Simulation summary

HfSiO4 in I41/amd, B on Si's site next to N on O's site, charge -1, spin 1/2, about Cs symmetry, nucleus: Hf with 7 O at 2.11 to 2.36 Å and 1 N at 2.24 Å, 2.24 Å from the atom with the most spin by r²SCAN on HSE06 geometries (remark: the isotropic part lacks core polarization) -> isotropic hyperfine coupling constant of ¹⁷⁷Hf -22.0 MHz, dipolar ¹⁷⁷Hf hyperfine coupling constant T (A∥ = a_iso + 2T) -0.57 MHz
monoclinic HfO2 in P21/c, N on O's site next to Sn on Hf's site, charge +2, spin 1/2, on the O site with 3 Hf at a mean 2.08 Å, about C1 symmetry, nucleus: Hf with 7 O at 2.03 to 2.25 Å, 3.08 Å from the atom with the most spin by PBEsol on HSE06 geometries (remark: the isotropic part lacks core polarization) -> isotropic hyperfine coupling constant of ¹⁷⁷Hf 28.2 MHz, dipolar ¹⁷⁷Hf hyperfine coupling constant T (A∥ = a_iso + 2T) 3.16 MHz
HZO in Pc, #7, complex formed by a tungsten-on-hafnium substitution and a vacant zirconium site, polar orthorhombic phase, Hf and Zr in alternate (001) planes, charge -1, spin 1/2, about C1 symmetry, nucleus: Hf with 7 O at 2.01 to 2.29 Å, 4.18 Å from the atom with the most spin by PBEsol on HSE06 geometries (remark: this charge is never the stable one; the isotropic part lacks core polarization) -> isotropic hyperfine coupling constant of ¹⁷⁷Hf 17.2 MHz, dipolar ¹⁷⁷Hf hyperfine coupling constant T (A∥ = a_iso + 2T) 4.06 MHz